Calculated properties

Crystal; Theory; Al-F separation at the saddle point for the dissociating bond [Å]; Imaginary frequency of the transition state (magnitude, rigid slab) [cm⁻¹]; net Bader charge of the adsorbate at the transition state [e]; Zero-point energy correction to the forward activation energy [eV]
surface decomposition of AlF2I* to AlFI* + F* on the Al termination of NiAl(100); rev-vdW-DF2; 2.87; 43; -1.46; -0.02